Simulation summary

Calculations on Fe2B in I4/mcm (spins alternating (001) planes) with LDA yield a lattice parameter along the a axis of 4.937 Å, a c lattice constant of 4.008 Å, a ρ_calc of 8.328 g/cm^3 and an average nearest-neighbor distance of 2.075 Å. Measurements on Fe2B (I4/mcm) find a = 5.109, c = 4.249 Å and a density of 7.3 g/cm³ (298 K).